DFT results

| Compound | Symmetry | Case | Theory | Remark | Work function [eV] |
|---|---|---|---|---|---|
| Ru₂Si(100) surface | C2/m, #12 | slab thickness = 4.9 Å | PBEsol | - | 4.26 |
| ordered Ta₀.₅Nb₁.₅CN(112̄0) surface | P6̄m2, #187 | slab thickness = 6.0 Å | PBEsol | - | 4.07 |
| Zn₂Pt₃Ti₂(0001) surface | R3̄m, #166 | slab thickness = 13.2 Å | r2SCAN+SOC | - | 4.48 |
| Zn₃Ni₄Mn₂(100) surface | C2/m, #12 | slab thickness = 11.2 Å | PBEsol | - | 4.17 |
| RhScAs(001) surface | Pnma, #62 | slab thickness = 7.5 Å | PBEsol | - | 3.50 |
| ZnCu₄La₅(101) surface | P4/mmm, #123 | slab thickness = 14.1 Å | r2SCAN | - | 3.25 |
| Zr₄Mg₅(100) surface | I4/mmm, #139 | slab thickness = 9.8 Å | LDA | - | 3.41 |
| Au₂Sc₂Mg(100) surface | P4/mbm, #127 | slab thickness = 15.3 Å | BLYP | - | 2.64 |
| InMgCa(100) surface | P4/nmm, #129 | slab thickness = 8.9 Å | BEEF-vdW | - | 3.48 |
| ordered NiGe₀.₅Si₀.₅(001) surface | P2₁/m, #11 | slab thickness = 17.0 Å | r2SCAN | - | 4.56 |
| Zr₂HfS₃Se₃ | - | As-on-S substitution in a sheet, site fraction 1/12 | PBEsol | doubtful | 5.97 |
| Al₂Ag₃Au₈(010) surface | Cmmm, #65 | slab thickness = 14.9 Å | LDA | doubtful | 4.36 |